Simulation summary

crystal, symmetry, case, functional, remark, result
monoclinic ZrO2, P21/c, "Ti on Zr's site, charge +2, spin 1, about C1 symmetry, nucleus: O with 1 Ti at 2.17 Å, 2 Zr at 2.19 to 2.20 Å and 3 O at 2.38 to 2.48 Å, 2.47 Å from the atom with the most spin", HSE, "a lower, rearranged state exists", p-orbital spin population in the atom's PAW sphere 0.614 electrons
Rh, Fm-3m, "free-standing 0.88 nm thick (111) film, 4 atomic layers", PBEsol on rescaled r2SCAN geometries, -, largest local magnetic moment on any atom 0.00 Bohr magnetons
bixbyite In2O3, Ia-3, "interstitial N, charge +2, C1 symmetry, local vibrational mode: the 3rd highest of 3, mostly of atoms other than the defect's N", r²SCAN, "its lab check passed, but had no case like this", harmonic vibrational wavenumber 741 cm^-1; localised-mode wavenumber in the harmonic approximation for ¹⁵N rather than ¹⁴N on the defect's N site 739 cm^-1
adsorbate-free W (110) facet, -, "Cl atom (bonded to 3 W of the surface) of the adsorbed product of the step MoCl5 → MoCl4* + Cl*, at a coverage of 0.88/nm²", r2SCAN on r2SCAN+rVV10 geometries, the product may have lower forms, Bader effective charge of chlorine in the ground state -0.64 e; Bader charge of Cl with the core hole (hole charge included) -0.12 e; increase in the adsorbate's Bader electron population with the core hole (an overestimate of the charge transfer) 0.54
reaction Ni(EtCp)* + H* → Ni* + EtCpH* on Ni/Si-terminated NiSi(111), -, EtCpH: 1-ethylcyclopentadiene, r2SCAN+rVV10//rev-vdW-DF2, this method puts whole depositions too far uphill, ΔrE for separately adsorbed species 0.24 eV
amorphous 1:3:2 indium-gallium-zinc oxide, -, "O atom (bonded to 1 In and 3 Ga; to 3 Ga without the defect; 2.65 Å from the defect) at an O vacancy (charge 0; the missing O was bonded to 2 In and 1 Ga; nearest metals In at 1.6 Å, Ga at 1.9 Å, In at 2.0 Å, Ga at 3.2 Å and Ga at 3.2 Å)", LAK on r2SCAN geometries, such values missed their lab check; a learned potential made the glass, ¹⁷O quadrupole coupling C_Q (eQV_zz/h) 3.75 MHz
the aqueous cleavage of the Si-O bond of SiF3-OSiH3 (a cluster model of SiO2) by H3PO4 with H3O⁺, -, "3 further explicit waters, etchant at 1 mol/L, its parts already together, associative path", LC-ωPBE-D3(BJ)/SMD//B3LYP-D4, this method missed its lab check, "reactant-complex free energy at 25 °C, referenced to the free reactants 25.4 kJ mol⁻¹; ΔG of TS1 for Si-O bond formation at 25 °C with respect to the separate reactants 34.3 kJ mol⁻¹; Gibbs free energy of the first intermediate (adduct) relative to the separated reactants at 25 °C 13.3 kJ mol⁻¹; free energy of the hydrogen-transfer transition state TS2 with respect to the isolated reactants at 25 °C 31.9 kJ mol⁻¹; Gibbs free energy of the second intermediate (adduct) relative to the separated reactants at 25 °C 31.1 kJ mol⁻¹; Gibbs free energy of the product complex relative to the separated reactants at 25 °C 23.1 kJ mol⁻¹"
Sr2TiO4 in the Ruddlesden-Popper structure, -, "epitaxial (001) film at -1% misfit strain, I4/mmm symmetry, axes referred to the undistorted Ruddlesden-Popper cell, a ≤ b", GGA-PBEsol, not checked against measurements, lattice parameter a 3.833 angstrom; cell length b 3.833 angstrom; c lattice parameter 12.583 angstrom; cell volume per formula unit 92.45 Å3; average cation–anion–cation bond angle between linked octahedra 180.0 °
"a-InGaZnO4, surface OH number density = 6.9 per nm²", -, "etch step *In + *OH + HCl(g) + H2O(g) → *In-Cl + H2O(g) + H2O(g) (HCl turning OH into H2O, with H2O as the proton's relay, with its Cl going to In), 1.16 nm² supercell", r2SCAN+rVV10, "not checked against measurements; no saddle was found; one patch of a glass that a learned potential made; the barrier from the intact adsorbed state is unknown; the surface is metastable, as it has a lower form", "activation barrier relative to the initial state 0.00 eV; overall energy barrier, desorption included (largest energy rise from any state to any later state) 1.12 eV"
acid attack by aqueous H3O⁺ that hydrolyzes the Si-O bond of the Si oxynitride model cluster Si(NHSiH3)2(OH)-OSiH3, -, "3 additional explicit H₂O, etchant at 1 mol L⁻¹, associative reaction path", PBE0-D3(BJ)/SMD//B3LYP-D4, this method missed its lab check, "reactant-complex free energy at 25 °C, referenced to the free reactants 21.2 kJ mol⁻¹; ΔG of TS1 for Si-O bond formation at 25 °C with respect to the separate reactants 52.5 kJ mol⁻¹; Gibbs free energy of the first intermediate (adduct) relative to the separated reactants at 25 °C 31.9 kJ mol⁻¹; free energy of the second transition state (3 hydrogen transfers) with respect to the isolated reactants at 25 °C 57.0 kJ mol⁻¹; Gibbs free energy of the second intermediate (adduct) relative to the separated reactants at 25 °C 4.8 kJ mol⁻¹; Gibbs energy ΔG of transition state 3 (silicon–oxygen bond formation) at 25 °C with respect to the reactants at infinite separation 53.4 kJ mol⁻¹"
the reactant complex of the gas-phase reaction Mo(N(CH3)2)4 + SiH3OH → Mo(N(CH3)2)3(OSiH3) + HN(CH3)2, -, "singlet; second reactant: a molecular model of a lone silanol, in its smallest model; surface modeled: silica", ωB97X-D3(BJ), -, Mo–N distance (bond broken in the reaction) 1.94 angstrom; bond order (Mayer) of the Mo–N bond broken on going from reactants to products 0.98; H–O distance (bond broken in the reaction) 0.96 angstrom; bond order (Mayer) of the H–O bond broken on going from reactants to products 0.92; r(Mo–O) for the bond made in the reaction 2.32 angstrom; MBO of the Mo–O bond that forms in the reaction 0.27
an adlayer of Cp on Al-terminated θ-CuAl2(001), -, 1.83 nm² cell, RPBE//rev-vdW-DF2, not checked against measurements, "integral formation energy per adsorbate at 0.5 nm⁻², CH4(g)/H2(g) references 6.25 eV; integral formation energy per adsorbate at 1.1 nm⁻², CH4(g)/H2(g) references 6.44 eV; integral formation energy per adsorbate at 1.6 nm⁻², CH4(g)/H2(g) references 6.45 eV; integral formation energy per adsorbate at 2.2 nm⁻², CH4(g)/H2(g) references 6.42 eV; integral formation energy per adsorbate at 2.7 nm⁻², CH4(g)/H2(g) references 6.48 eV; integral formation energy per adsorbate at 3.8 nm⁻², CH4(g)/H2(g) references 6.94 eV"
(2×1)-reconstructed Si(100) surface with each dimer atom capped by a single F, -, "etch step (*Si)2(*SiF)SnF + HF(g) → (*Si)(*SiF)SnF2 + *SiH (HF breaking the Sn-Si back bond; Sn in place of the reacting Si atom), cell area 1.18 nm²", transition-state theory on r2SCAN+rVV10, this method missed its lab check on barriers, "log10 of the reaction rate per free site in s⁻¹ from the gas phase at 1 Torr and 250 °C -5.4; log10 of the reaction rate per free site in s⁻¹ from the gas phase at 1 Torr and 600 °C -2.0; log10 of the forward rate constant (s⁻¹) at 25 °C, starting from the adsorbed reactant -12.2; log10 of the forward rate constant (s⁻¹) at 250 °C, starting from the adsorbed reactant -1.4; log10 of the forward rate constant (s⁻¹) at 600 °C, starting from the adsorbed reactant 4.4"
loss of NH2 from SnH(NH2)2 to give SnH(NH2) in the gas phase, -, -, B2GP-PLYP-D3(BJ)//ωB97X-D3(BJ), not checked against measurements, bond dissociation energy D_0 1.51 eV
"hydroxylated monoclinic HfO2(-111) at 2.3 terminal and 2.3 bridging OH per 100 Å², after adsorbing 3.1 HCl per 100 Å²", -, "removal of one surface atom as HfCl4(g), 1.31 nm² supercell", rev-vdW-DF2//r2SCAN+rVV10, "not checked against measurements; a rebuilt layer, which a real surface needn't reach; an upper bound", "E_removal (easiest site found, any ligands from the surface) 8.08 eV"
α-cristobalite SiO2(101) with 4.9 single silanols per nm², -, "Al atom (bonded to 4 C) of intact adsorbed Al2Me6, coverage 0.61 per nm²", HSE06 ΔSCF on r2SCAN+rVV10 geometries, "not checked against measurements; partly dissociated, with a bond stretched by over 18%", core-level Al 2p3/2 binding-energy shift (relative to Al bonded to 4 C in gaseous Al2Me6) -0.83 eV
amorphous Si3N4 with surface densities of 4.3 NH2 and 4.3 NH per nm², -, "reaction [C2H3O2]* + MoF6 → F* + [C2H3O2]MoF5 at a full inhibitor layer of acetic acid (bound by AcOH + NH2* → C2H3O2* + NH3; 4.3 per nm²), less one molecule per cell,, A = 1.16 nm², P = 10 Pa", transition-state theory on optB88-vdW//r2SCAN+rVV10, not checked against measurements; a higher saddle may lie on the way; an unconfirmed saddle; its edge-sharing tetrahedra may be unusually reactive; one patch of a glass that a learned potential made; the by-product is still bonded; the slab has a lower form; with estimated vibrations, "log10 of the net rate per site in s⁻¹ at 250 °C, ignoring competing reactions -5.7; log10 of the net rate per site in s⁻¹ at 400 °C, ignoring competing reactions -4.4; log10 of the net rate per site in s⁻¹ at 550 °C, ignoring competing reactions -3.6"
extra Ru atom in amorphous fluorosilicate glass (SiOF) with 7% F, -, "q = +3, midgap Fermi level, mean over the most stable site in each supercell", r²SCAN, not checked against measurements; the glass is a bond-switching model, incorporation energy with respect to bulk Ru 11.12 eV; solution energy relative to a free Ru atom 4.85 eV
Mo(CH2CHCH2)Cp(CO)2 adsorbed on Mo(110) precovered with 1.7 (Cp) per nm², -, supercell area of 1.75 nm², rev-vdW-DF2, this method missed its lab check on clean surfaces; an adsorbed state may be short-lived, energy of adsorption (negative = exothermic) -5.06 eV
dissociation step *CCHCHCCHC → *CCHCHC + *CHC on O/Ru(0001) with 9.8 O atoms per nm² already on the surface, -, supercell area of 1.02 nm², rev-vdW-DF2, "the layer rearranges into a higher form than its reference, and a lower one may exist; the barrier may be too low, as DFT didn't follow the whole path", length of the breaking C-C bond at the TS 2.14 angstrom; magnitude of the TS imaginary frequency with the slab atoms held fixed 120 cm^-1; transition-state net Bader charge of the adsorbate -0.88 e; ΔE_ZPE‡ for the forward reaction -0.09 eV
homolytic cleavage of the Mg–O bond in gaseous MgO, -, -, B2GP-PLYP-D3(BJ)//ωB97X-D3(BJ), not checked against measurements, bond dissociation energy D_0 2.23 eV
amorphous 5:1:3 indium-gallium-zinc oxide, -, "In atom (bonded to 6 O; 2.80 Å from the defect) at interstitial H (charge -1; as a hydroxyl; nearest metals Zn at 2.7 Å, In at 2.8 Å, In at 2.8 Å, In at 2.8 Å and Zn at 2.9 Å)", r²SCAN, "such values missed their lab check, which had only other elements; a learned potential made the glass; it may ionize in a larger cell; metals trap two of the electrons, and in HSE06 such forms are almost never as stable as charge +1; includes a lasting rearrangement of the glass", ¹¹⁵In C_Q -300 MHz; ηQ 0.63
reaction Pt(cyclo[CCHCHCHCH])* → Pt* + cyclo[CCHCHCHCH]* on Si-terminated PtSi(011) (axes b < a < c), -, -, rev-vdW-DF2, this method puts whole depositions too far uphill, ΔrE for separately adsorbed species 0.57 eV
a shorted capacitor of wurtzite AlN (0001) between RuAl(110) electrodes, -, "8 cation planes thick, CsCl-type RuAl strained to fit the film, abrupt single-domain model, at the interface that the polarization points toward", r2SCAN+rVV10, not checked against measurements; the electrode is strained by up to 6.2%; an electrode reconstructed, interlayer spacing between the last cation layer of the film and the first electrode layer 2.42 angstrom; rumpling of the electrode's first atomic plane 0.45 angstrom; Bader charge per unit area of the electrode half nearer the interface -5.00 e/nm²; average atoms-in-molecules (AIM) charge q(N) of the film's outermost nitrogen -2.38 e; maximum height of the film's N atoms above its outermost cation plane -0.50 angstrom
gas-phase dissociative electron attachment e⁻ + Sn(vinyl)4 → Sn(vinyl)3 + C2H3⁻, -, -, PBE0-D3(BJ)//ωB97X-D3(BJ), not checked against measurements, thermodynamic energy threshold E_thr at 0 K 2.61 eV
gaseous AuO⁻, -, anion of: gold monoxide, ωB97M-V//ωB97X-D3(BJ), -, ground state multiplicity M 1
gas-phase reaction AlCl2(NEtMe) → AlCl2 + NEtMe, -, -, a collision-limit estimate on r2SCAN-D4//PBE0-D3(BJ), not checked against measurements, "upper-bound log10 k(p→∞) at 200 °C, with k in s⁻¹ -19.7; upper-bound log10 k(p→∞) at 300 °C, with k in s⁻¹ -12.8; upper-bound log10 k(p→∞) at 400 °C, with k in s⁻¹ -8.1"
Be-doped polar orthorhombic ZrO2 (Pca2₁) with Be on 3.12% of cation sites and charge-compensating vacancies on 1.56% of O sites, -, "(001) film, in-plane biaxial strain -2%, a single quasi-random Zr31BeO63 configuration", r2SCAN+rVV10, -, ρ 6.039 g/cm^3; effective polar phonon frequency 302 cm^-1
4H-SiC, "P63mc, #186", "Al_i, 4H structure, charge state +3, electron-phonon scattering not included, defect density 1e20 cm^-3", PBEsol (partly with r2SCAN force constants) + T-matrix and Boltzmann transport, the same calculation in r2SCAN missed its lab check on dopants that give free carriers; the defect's scattering is probably a little low, average inverse phonon lifetime due to defects at 2 THz 0.14 ns⁻¹; average inverse phonon lifetime due to defects at 3 THz 0.77 ns⁻¹; average inverse phonon lifetime due to defects at 4 THz 2.8 ns⁻¹; average inverse phonon lifetime due to defects at 6 THz 26 ns⁻¹; average inverse phonon lifetime due to defects at 8 THz 160 ns⁻¹; average inverse phonon lifetime due to defects at 12 THz 210 ns⁻¹
amorphous Al2O3 with 7.2 OH per nm², -, "reaction [C6H6N]* + MoOF4 → F* + [C6H6N]MoOF3 at a full inhibitor layer of aniline (bound by aniline + OH* → C6H6N* + H2O; 4.5 per nm²), 1.11 nm² cell, gas at 10 Pa", transition-state theory on rev-vdW-DF2//r2SCAN+rVV10, "not checked against measurements; from a constrained structure, not a true saddle; one patch of a glass that a learned potential made; the slab has a lower form; the top may be a constrained point on the way into the layer; with estimated vibrations", Arrhenius Ea of the reaction from the adsorbed state at 400 °C 1.01 eV; log10 of the forward rate constant from the adsorbed state (s⁻¹) at 400 °C 4.6; log10 of the reaction probability per surface collision at 400 °C -9.5
"H2S adsorbed on fluorinated rutile SnO2(110), with 4.7 terminal F and 4.7 bridging F per nm²", -, "coverage 0.78 per nm², intact", HSE06-D3//r2SCAN+rVV10, not checked against measurements; depends on the slab's thickness, "adsorption energy, defined as E(adsorbate/surface) − E(surface) − E(free adsorbate) -0.43 eV"
[Co(C2H6O7P2)(H2O)4]⁺ dissolved in water, -, "octahedral, singlet, ligand bound by 2 phosphoryl O, protonated at alcohol O and phosphoryl O ×2; ligand, in any protonation state: 1-hydroxyethane-1,1-diphosphonate", B3LYP-D4/C-PCM with no outer waters, -, distance from the most positive H to its bonded O atom 0.974 angstrom; ZPE 559.9 kJ mol⁻¹; coordination number of Co 6